{"compound": "Si on Hf's site in a stack of monoclinic HfO2(001) between TaN(001) electrodes", "system": "site coordinated to 1 N and 6 O, 2.5 Å from the electrode's surface plane at interface 1, 7.5×10¹³ cm⁻²", "method": "HSE06", "remark": "one site in one model", "number of electrons donated to the metal gate by the defect, Bader partitioning": 0.12, "Bader charge on Si [e]": 3.20}
{"compound": "interstitial O in a stack of orthorhombic Hf0.5Zr0.5O2 between TiN(111) electrodes", "system": "interface #1, 1.4 Å from the electrode's outermost atomic layer, 6.3×10¹³/cm²", "method": "LAK", "remark": "one site in one model", "number of electrons donated to the metal gate by the defect, Bader partitioning": -0.81, "Bader charge on O [e]": -1.46}